{"formula": "Pd3AuInSn", "sg": "P3m1", "case": "neutral Pd vacancy (next to 3 Au, 2 In, 3 Pd and 3 Sn), 36-atom cell", "xc": "DFT (PBE)", "mean outward shift of the defect site's first shell of neighbours [Å]": -0.065, "largest shift of a host atom [Å]": 0.151}
{"formula": "ordered In0.5Ga0.25Al0.25As", "sg": "#160", "case": "neutral missing In atom (site 1 of 2), 32 atoms/cell", "xc": "DFT (r2SCAN)", "mean outward shift of the defect site's first shell of neighbours [Å]": -0.238, "largest shift of a host atom [Å]": 0.299}
{"formula": "TiSiN2O", "sg": "#9", "case": "neutral missing N atom (next to 2 Si and 1 Ti), 30 atoms/cell", "xc": "DFT (PBE)", "mean outward shift of the defect site's first shell of neighbours [Å]": -0.111, "largest shift of a host atom [Å]": 0.182}
{"formula": "TiMoN2", "sg": "#187", "case": "neutral missing Ti atom, 36 atoms/cell", "xc": "DFT (LDA)", "mean outward shift of the defect site's first shell of neighbours [Å]": 0.084, "largest shift of a host atom [Å]": 0.087}
{"formula": "Al2AsPO8", "sg": "#82", "case": "neutral missing Al atom, 24 atoms/cell", "xc": "DFT (PBEsol)", "mean outward shift of the defect site's first shell of neighbours [Å]": -0.040, "largest shift of a host atom [Å]": 0.834}
{"formula": "tetragonal BaTiO3", "sg": "P4mm", "case": "neutral Ti vacancy, under -2.4% of biaxial strain in the (001) plane, 30-atom cell", "xc": "DFT (PBE)", "mean outward shift of the defect site's first shell of neighbours [Å]": 0.228, "largest shift of a host atom [Å]": 0.583}
{"formula": "ordered Zr0.75Ti0.25N", "sg": "#221", "case": "neutral missing Ti atom, 32 atoms/cell", "xc": "DFT (r2SCAN)", "mean outward shift of the defect site's first shell of neighbours [Å]": 0.149, "largest shift of a host atom [Å]": 0.149}
{"formula": "Li2PtSb", "sg": "#216", "case": "neutral Li-on-Pt antisite, 32 atoms/cell", "xc": "DFT (PBE)", "mean outward shift of the defect site's first shell of neighbours [Å]": 0.044, "largest shift of a host atom [Å]": 0.076}